Formula, System, Theory, Remark, Number of back bonds broken in the simulation cell
"bare Cu(100) following bromine adsorption, 3.9 × 10¹⁴ cm⁻² Br added", 1.01 nm² cell, r2SCAN+rVV10, -, 0.0
(10-10)-oriented wurtzite ZnO with 6.0 HF/nm² adsorbed on a previously adsorbate-free surface, 1.34 nm² cell, r2SCAN+rVV10, "a rebuilt layer, which a real surface needn't reach", 6
"initially bare bixbyite In2O3(111), after replacing 0.6 O per nm² by 2 Cl each", 1.78 nm² cell, r2SCAN+rVV10, -, 0.0
rearranged configuration of clean monoclinic HfO2(001) after HCl adsorption at 11.4 molecules/nm², 1.05 nm² cell, r2SCAN+rVV10, "a rebuilt layer, which a real surface needn't reach", 10
"initially bare Si(100), with buckled dimers (p(2×2)), after adsorbing 13.5 H per nm²", 1.18 nm² cell, r2SCAN+rVV10, "a rebuilt layer, which a real surface needn't reach", 5
"O-adsorbed TiN(100) (θ = 22.4 O/nm², initially adsorbate-free surface)", 0.71 nm² cell, r2SCAN+rVV10, "a rebuilt layer, which a real surface needn't reach; the slab may be too thin", 48
"initially bare anatase TiO2(101), after replacing 2.6 O per nm² by S", 1.16 nm² cell, r2SCAN+rVV10, -, 0.0
GaAs(110) slab with 0.7 HF per nm² adsorbed on its originally bare surface, 1.35 nm² cell, r2SCAN+rVV10, -, 0.0
"initially bare Ru(0001), after adsorbing 5.3 S per nm²", 0.76 nm² cell, r2SCAN+rVV10, -, 0.0
"bare Al(100) following chlorine adsorption, 6.3 × 10¹⁴ cm⁻² Cl added", 1.27 nm² cell, r2SCAN+rVV10, "a rebuilt layer, which a real surface needn't reach", 21
InP(110) slab with 0.7 HBr per nm² adsorbed on its originally bare surface, 1.47 nm² cell, r2SCAN+rVV10, -, 0.0
"a rearranged form of bare β-Ga2O3(010), after adsorbing 7.3 HF per nm²", 1.37 nm² cell, r2SCAN+rVV10, "a rebuilt layer, which a real surface needn't reach", 14
"α-SiO2(0001) (quartz, bare siloxane termination + 1.4 adsorbed HBr per nm²)", 1.44 nm² cell, r2SCAN+rVV10, "a rebuilt layer, which a real surface needn't reach", 2
"a rearranged form of hydroxylated hexagonal La2O3(0001), with OH, after replacing 0.8 OH per nm² by Br", 1.20 nm² cell, r2SCAN+rVV10, -, 0.0
"initially bare Ge(100), with buckled dimers (p(2×2)), after adsorbing 12.5 O per nm²", 1.28 nm² cell, r2SCAN+rVV10, "a rebuilt layer, which a real surface needn't reach", 18
rearranged NH2/NH-terminated amorphous Si3N4 after replacement of 2.6 NH2/nm² with Br, 1.16 nm² cell, r2SCAN+rVV10, one patch of a glass that a learned potential made, 0.0
"F adsorbed on clean cubic TaN(100), coverage 5.2 nm⁻²", 0.77 nm² cell, r2SCAN+rVV10, r2SCAN+rVV10's magnetism here may be an artefact; the starting surface has a lower form, 0.0
"H-adsorbed NiAl(110) (θ = 13.0 H/nm², initially adsorbate-free surface)", 0.92 nm² cell, r2SCAN+rVV10, -, 0.0
"Si0.5Ge0.5(100)-(2×1) with one H per dimer atom, after Br substitution of 6.5 H per nm²", 1.23 nm² cell, r2SCAN+rVV10, one random arrangement of the alloy, 0.0
"initially bare AlN(10-10), after adsorbing 9.7 HF per nm²", 0.93 nm² cell, r2SCAN+rVV10, "a rebuilt layer, which a real surface needn't reach", 6
"bare Ag(111) following iodine adsorption, 6.9 × 10¹⁴ cm⁻² I added", 0.86 nm² cell, r2SCAN+rVV10, "a rebuilt layer, which a real surface needn't reach", 12
"bare Ir(100) following hydrogen adsorption, 10.2 × 10¹⁴ cm⁻² H added", 1.18 nm² cell, r2SCAN+rVV10, -, 0.0
"4H-SiC(0001), with one OH on each top Si atom, after replacing 6.1 OH per nm² by Cl", 0.98 nm² cell, r2SCAN+rVV10, on the hexagonally stacked one of this polytype's two terraces; the starting surface has a lower form, 0.0
"bare Ni(100) following nitrogen adsorption, 8.3 × 10¹⁴ cm⁻² N added", 0.96 nm² cell, r2SCAN+rVV10, its electronic state is in doubt, 0.0
clean surface of amorphous InGaZnO4 following hydrogen adsorption to a coverage of 15.5 atoms/nm², 1.16 nm² cell, r2SCAN+rVV10, "a rebuilt layer, which a real surface needn't reach; electrons probably enter the slab's conduction band, so it's sensitive to the cell and method; one patch of a glass that a learned potential made", 17
"initially clean NiSi(010) (Pnma setting, b the shortest axis) after adsorption of 10.6 H/nm²", 1.13 nm² cell, r2SCAN+rVV10, "a rebuilt layer, which a real surface needn't reach; the starting surface has a lower form", 4
"bare W(110) following chlorine adsorption, 3.5 × 10¹⁴ cm⁻² Cl added", 0.85 nm² cell, r2SCAN+rVV10, -, 0.0
"Cl-substituted rutile SnO2(110) (initially bare, 2.3 O/nm² replaced, 2 Cl per O)", 1.29 nm² cell, r2SCAN+rVV10, sensitive to the slab's thickness, 0.0
"m-ZrO2(-111), initially bare, θ(HBr) = 5.3 nm⁻²", 1.33 nm² cell, r2SCAN+rVV10, "a rebuilt layer, which a real surface needn't reach", 4
GaN(0001) after 5.7 HCl per nm² adsorb on a surface having three Ga–OH and one Ga–H2O per four top-layer Ga atoms, 1.05 nm² cell, r2SCAN+rVV10, "a rebuilt layer, which a real surface needn't reach; the polar slab has an unscreened field; the starting surface has a lower form", 7
"O-adsorbed RuAl(110) (θ = 1.0 O/nm², initially adsorbate-free surface)", 1.00 nm² cell, r2SCAN+rVV10, r2SCAN+rVV10's magnetism here may be an artefact, 0.0
2D MoS2 (one monolayer thick) after uptake of 2.9 H atoms per nm², 1.40 nm² cell, r2SCAN+rVV10, -, 0.0